Q: What does r²SCAN give for Sc5NiPb3 (space group P63/mcm)?
A: The plasma frequency anisotropy ωp,mid/ωp,max along the principal axes is 0.51, the solar absorption efficiency of a flat surface is 48 %, the visible light transmittance of a film 10 nm thick is 26 %, the plasmonic figure of merit −ε′/ε″ at 300 nm is 0.00, the reflectance R at λ = 300 nm is 47 % and the reflectivity difference ΔR between polarisations at λ = 300 nm is 3 points.

Q: What does HSE06 give for Ba1 Cu2 S4 Sn1 (space group P3121)?
A: The BTE-calculated κ_latt in the direction of easiest heat flow at 300 K (DFT-HSE06) is 1.57 W/m·K.

Q: What does r²SCAN give for O3 Sr1 Zr1 (space group Pnma)?
A: The Debye-averaged speed of sound is 4.52 km/s, the highest acoustic velocity v_max over all propagation directions is 7.27 km/s, the minimum sound velocity over all directions is 3.81 km/s, the Zac (polycrystalline) is 38.9 MRayl and the amorphous limit of the lattice thermal conductivity at 300 K from the Cahill model is 1.20 W/m·K.

Q: What does Boltzmann equation in r²SCAN, with Hf's mass set to 232 give for half-Heusler HfRhSb (space group F-43m) (temperature: 300, mass of: Hf, mass: 232.0)?
A: The wave-like tunneling fraction of the lattice thermal conductivity at 300 K from the Boltzmann transport equation in r2SCAN with the mass of one element altered is 0.30 %, the four-phonon contribution to the total scattering rate of heat-carrying phonons at 300 K with one element's mass modified (BTE, r2SCAN) is 2.7 %, the mean free path above which phonons carry half of the heat at 300 K (Boltzmann transport equation, r²SCAN, altered mass for one element) is 58.1 nm, the κL along a at 300 K (BTE, r2SCAN, one element's mass modified) is 15.20 W/m·K, the b-axis lattice thermal conductivity at 300 K (BTE, r2SCAN) with the atomic mass of one element changed is 15.20 W/m·K and the phonon thermal conductivity in the c direction at 300 K from the BTE with r2SCAN force constants and one element assigned a different mass is 15.20 W/m·K.

Task: estimate the the bands' velocities (r²SCAN, with PBEsol's spin-orbit correction) result for CrB-type ThRu.
Answer: plasma energy ħω_p (r2SCAN) 3.63 eV

Task: estimate the Boltzmann equation in r²SCAN result for Ca1 Po1 (space group Fm-3m).
Answer: relative coherence contribution to the lattice thermal conductivity at 300 K (BTE, r2SCAN) 0.65 %, highest-to-lowest directional ratio of lattice thermal conductivity κl at 300 K obtained by solving the BTE with r2SCAN force constants 1.00, lowest directional κL at 300 K (r2SCAN, phonon BTE) 8.06 W/m·K, mean phonon Γ/ω at 300 K (r2SCAN BTE) 2.23 %, orientation-averaged phonon thermal conductivity at 300 K from r²SCAN Boltzmann transport calculations 8.06 W/m·K and average lattice thermal conductivity at 300 K for a grain size of 20 nm (r2SCAN) 2.28 W/m·K

Q: What does r²SCAN give for Al1 Sr2 Zn1 (space group R3m) (remark: the magnetic order is undecided)?
A: The max. atomic moment is 0.02 μ_B, the μ_0M_s is 0.01 T and the absolute value of the spin polarization at EF is 3 %.

Q: What does r²SCAN give for a (1 0 -1)-oriented surface of Ga1 O9 P3 (space group Cc)?
A: The surface energy σ is 1.0 J m⁻².

Task: estimate the B3LYP result for zinc-blende InP (space group F-43m).
Answer: formation enthalpy -0.4 eV per atom
In the lab, it shows a formation enthalpy of -0.46 eV/atom (298 K).

Q: What does r²SCAN give for a (12-30)-oriented surface of Al1 Mn1 S7 Sm3 (space group P63)?
A: The surface energy σ is 0.8 J m⁻².

Task: estimate the r²SCAN result for Ca1 O6 Sr5 (space group C2/m).
Answer: κL along a at 300 K (BTE, r2SCAN) 6.86 W/m·K, BTE-calculated b-direction phonon thermal conductivity κph at 300 K in r2SCAN 6.71 W/m·K, lattice thermal conductivity along the c axis at 300 K (BTE, r2SCAN) 6.63 W/m·K, phonon MFP at 50% of cumulative κL at 300 K from the Boltzmann transport equation with r2SCAN 58.9 nm, average lattice thermal conductivity κL at 300 K without isotope scattering (Boltzmann transport equation, r2SCAN) 6.63 W/m·K and 4-phonon to total scattering rate ratio τ_4ph⁻¹/τ_tot⁻¹ for heat-carrying modes at 300 K (r2SCAN) 7.2 %

Q: What does r²SCAN give for a (1 1 4)-oriented surface of Al1 Co4 Mn3 (space group I4/mmm)?
A: The surface energy σ is 2.4 J m⁻².